1. gaseous YCl3, name: yttrium trichloride: ωB97M-V//ωB97X-D3(BJ) chlorine 3p content of the orbital vacated by vertical electron removal 100 %, root-mean-square (RMS) radius of the orbital from which the electron is removed in vertical ionization 2.6 angstrom
2. gaseous GaMe2(SiCl3), name: dimethyl(trichlorosilyl)gallium: ωB97M-V//ωB97X-D3(BJ) chlorine 3p content of the orbital vacated by vertical electron removal 32 %, carbon 2p content of the orbital vacated by vertical electron removal 17 %, gallium 4p content of the orbital vacated by vertical electron removal 16 %, silicon 3p content of the orbital vacated by vertical electron removal 16 %, silicon 3s content of the orbital vacated by vertical electron removal 8 %, share of the vertical-ionization hole orbital not accounted for by the isolated atoms' occupied shells 6 %
3. gaseous MoCl6, name: molybdenum hexachloride: ωB97M-V//ωB97X-D3(BJ) chlorine 3p content of the orbital vacated by vertical electron removal 100 %, root-mean-square (RMS) radius of the orbital from which the electron is removed in vertical ionization 2.2 angstrom
4. gaseous CHF2Cl, name: chlorodifluoromethane: ωB97M-V//ωB97X-D3(BJ) chlorine 3p content of the orbital vacated by vertical electron removal 90 %, hydrogen 1s content of the orbital vacated by vertical electron removal 4 %, root-mean-square (RMS) radius of the orbital from which the electron is removed in vertical ionization 1.3 angstrom